formula & symmetry & case & method & result \\
\hline
hcp Cu & P63/mmc & +1.6% biaxial strain in the (0001) plane, other dimensions held & LDA (VWN) & density of states within about 0.2 eV of the Fermi level 0.325 states/eV per atom; mean Fermi velocity 9.957 10⁵ m/s \\
monoclinic PtPd2NiGe4 & Pm, No. 6 & - & AM05 & density of states within about 0.2 eV of the Fermi level 0.320 states/eV per atom \\
CuPt-ordered GaAs0.5Sb0.5 & R3m, No. 160 & -2.25% biaxial strain in the (0001) plane & r2SCAN & density of states within about 0.2 eV of the Fermi level 0.009 states/eV per atom; energy relative to the unstrained cell 12.31 meV/atom; mean in-plane stress, positive in tension -3.445 GPa \\
tetragonal BaNiS2 & P4/nmm, No. 129 & +1% uniaxial strain along [110] & vdW-DF2 & density of states within about 0.2 eV of the Fermi level 0.636 states/eV per atom; energy relative to the unstrained cell 0.911 meV/atom; uniaxial stress, positive in tension 1.181 GPa \\